r2SCAN predicts that Ni9Zr2Ge (space group P4/mmm, tetragonal) has a ħω_p (intraband, unscreened) of 2.09 eV, a lowest principal unscreened plasma frequency of 1.59 eV, a lowest plasmon frequency of 16.01 eV, a localized surface plasmon resonance quality factor −ε1/ε2 at 633 nm of 0.20, a solar absorptance αs (opaque) of 39 % and a daylight transmittance of a 10 nm film of 17 %.